Calculated properties

monoclinic ZrO2 (space group P21/c), Si on Zr's site next to interstitial H, charge 0, spin 1/2, about C1 symmetry, nucleus: H with 1 O at 1.00 Å, part of the defect, 1.93 Å from the atom with the most spin / DFT-HSE06 (remark: this charge is never the stable one) / isotropic hyperfine constant a of the ¹H nucleus -5.45 MHz / axial component b of the ¹H hyperfine tensor (with A∥ = a + 2b) 36.1 MHz / Voronoi spin population of the atom 0.226 electrons / net s-electron spin within the atom's projector augmented-wave sphere 0.001 electrons / net p-electron spin within the atom's projector augmented-wave sphere 0.021 electrons
GaN, hydrogen in an interstitial position next to arsenic at the nitrogen position (H<sub>i</sub>–As<sub>N</sub>), charge 0, spin 1/2, about Cs symmetry, nucleus: H with 1 N at 1.06 Å and 1 Ga at 1.82 Å, part of the defect, 1.82 Å from the atom with the most spin / PBEsol on HSE06 geometries (remark: this charge is never the stable one) / isotropic hyperfine constant a of the ¹H nucleus -17.0 MHz / axial component b of the ¹H hyperfine tensor (with A∥ = a + 2b) 30.3 MHz / Voronoi spin population of the atom 0.196 electrons
baddeleyite-type HfO<sub>2</sub>, hydrogen in an interstitial position next to scandium at the hafnium position (H<sub>i</sub>–Sc<sub>Hf</sub>), charge -1, spin 1/2, about C1 symmetry, nucleus: H with 1 O at 0.99 Å, 1 Hf at 2.35 Å and 1 Sc at 2.38 Å, part of the defect, 2.35 Å from the atom with the most spin / r2SCAN on HSE06 geometries (remark: this charge is never the stable one) / isotropic hyperfine constant a of the ¹H nucleus -5.78 MHz / axial component b of the ¹H hyperfine tensor (with A∥ = a + 2b) 11.9 MHz / Voronoi spin population of the atom 0.167 electrons